Calculated properties

Q: What does r2SCAN give for L21 Ru2FeSi?
A: The magnetization M is 1.0 μB per atom.

Q: What does r2SCAN give for CaAs2 (Pna21, #33)?
A: The magnetization M is 0.0 μB per atom.

Q: What does r2SCAN give for Li5IrZn2 (R-3m, #166)?
A: The magnetization M is 0.0 μB per atom.

Task: estimate the r2SCANh result for NaBeAsO4 (I-4, #82).
Answer: magnetization M 0.0 μB per atom